DFT results

According to HSE06, the (0 0 1) surface of Nb₆Mo₅Mn in Immm (slab thickness = 20.2 Å) has an electronic density of states near the Fermi level (within about 0.2 eV) of 0.611 states/eV per atom.
According to r²SCAN, Cr5Mn in C2/m has an electronic density of states near the Fermi level (within about 0.2 eV) of 0.880 states/eV per atom.
At the v2-sregTM level, the (100) surface of InSn3 in I4/mmm (4.7 Å film) (remark: doubtful) shows an electronic density of states near the Fermi level (within about 0.2 eV) of 0.445 states/eV per atom.
According to HISS, MoAl₂ in Cmcm has an electronic density of states near the Fermi level (within about 0.2 eV) of 0.155 states/eV per atom.
According to LDA, a (110) film of SrSc₄Zn₅ (ca. 7 Å thick, in the ordered crystal's own setting, outermost Sr sites occupied by Na) has an electronic density of states near the Fermi level (within about 0.2 eV) of 1.019 states/eV per atom.
At the HSE06 level, ThCr2Si2-type SrCo2Si2 in I4/mmm shows an electronic density of states near the Fermi level (within about 0.2 eV) of 0.207 states/eV per atom.
At the v2-sregTM level, the (0 1 0) surface of BaSrGe₂ in Pmc2₁ (slab thickness = 6.3 Å) shows an electronic density of states near the Fermi level (within about 0.2 eV) of 0.419 states/eV per atom.
According to SCAN+rVV10, a (100) film of TaWMo (thickness ≈ 13 Å) has an electronic density of states near the Fermi level (within about 0.2 eV) of 0.746 states/eV per atom.